r2SCAN gives VIr3 (0001) (space group P6_3/mmc) (thickness t = 4.3 Å) a work function φ of 5.03 eV.
HSE06 gives Ti2VC (11-20) (space group P6_3/mmc) (thickness t = 4.4 Å) a work function φ of 3.34 eV.
LDA gives ZrFeNiSi2 (100) (space group I-4m2) (thickness t = 7.4 Å) a work function φ of 4.67 eV.
r2SCAN gives the (001) surface of Zr2In (space group C2/m) (6.9 Å film) a work function φ of 3.61 eV.
optB88-vdW predicts that the (010) surface of TaRh2 (space group Cmmm) (11.9 Å film) has a work function φ of 4.58 eV.
r2SCAN+SOC predicts that NbW2Mo (010) (space group Immm) (thickness t = 9.0 Å) has a work function φ of 4.62 eV.
optB88-vdW predicts that Ta5W3 (110) (space group P4/mmm) (thickness t = 9.1 Å) has a work function φ of 4.43 eV.
PBEsol gives Fe5Co3 (100) (space group I4/mmm) (thickness t = 5.9 Å) a work function φ of 4.93 eV.
LDA gives a two-dimensional (2D) nanosheet of SnMoSe4 (space group Cm) (number of layers: 2) a work function φ of 5.62 eV.
PBEsol predicts that AgGa2AsSe2 (100) (space group I-4m2) (thickness t = 8.0 Å) has a work function φ of 4.59 eV.
HSEsol predicts that YScGa (100) (space group P4/nmm) (thickness t = 6.4 Å) has a work function φ of 3.15 eV.
HSE06+D3(BJ) predicts that a two-dimensional (2D) nanosheet of 1T-tantalum carbosulfide (space group P-3m1) (number of layers: 2) (remark: doubtful) has a work function φ of 5.56 eV.
LDA predicts that a sheet of MnSnS4 has a work function φ of 6.33 eV.
PBEsol gives Ti2RuCoSi2 (100) (space group Pmn2_1) (thickness t = 3.8 Å) a work function φ of 4.14 eV.
MVS predicts that TaNiSi (100) (space group Pnma) (thickness t = 6.2 Å) has a work function φ of 4.96 eV.
PBEsol predicts that Zr6Al2P (10-10) (space group P-62m) (thickness t = 6.5 Å) has a work function φ of 3.76 eV.
r2SCAN predicts that the (001) surface of TaO2 (space group P21/c) (7.6 Å film) has a work function φ of 4.38 eV.
LDA gives RuPtZnAl (110) (space group F-43m) (thickness t = 17.0 Å) a work function φ of 5.14 eV.
HSE06 predicts that TiNi2Cu (110) (space group P4/mmm) (thickness t = 8.6 Å) has a work function φ of 4.53 eV.
LDA gives CrTi2MoN4 (11-20) (space group P3m1) (thickness t = 7.0 Å) a work function φ of 4.05 eV.
SCAN+rVV10 gives MgCoGe (100) (space group P4/nmm) (thickness t = 17.3 Å) a work function φ of 4.41 eV.
rev-vdW-DF2 predicts that Rh4Ni (101) (space group I4/m) (thickness t = 9.4 Å) has a work function φ of 4.90 eV.
PBEsol gives a film, in (010) orientation, of Pd3Te2 (approx. thickness 11 Å, S instead of the outermost Te) a work function φ of 4.97 eV.
r2SCAN gives Ru3Rh2CoAl6 (001) (space group Immm) (thickness t = 18.8 Å) a work function φ of 4.74 eV.
r2SCAN+SOC predicts that Y4Au3Zn (110) (space group P4/mmm) (thickness t = 10.1 Å) has a work function φ of 3.45 eV.
r2SCAN+D3(BJ) predicts that RuPt5 (110) (space group P4/mmm) (thickness t = 7.7 Å) has a work function φ of 5.58 eV.
revTPSS predicts that CaSb (10-10) (space group P6_3/mmc) (thickness t = 8.2 Å) has a work function φ of 2.91 eV.
r2SCAN predicts that Y3RhIn2Al3 (10-10) (space group P-62m) (thickness t = 12.3 Å) has a work function φ of 3.51 eV.
r2SCAN predicts that Au2Sn3 (10-11) (space group R-3c) (thickness t = 11.7 Å) has a work function φ of 4.48 eV.
BEEF-vdW predicts that Hf3TaNb2C6 (010) (space group C2/m) (thickness t = 4.8 Å) has a work function φ of 4.00 eV.
r2SCAN predicts that the (001) surface of Sc2Zr3C4 (space group C2/m) (14.1 Å film) has a work function φ of 2.50 eV.
HSE06 gives HfAuAl (10-10) (space group P-62m) (thickness t = 5.8 Å) a work function φ of 3.83 eV.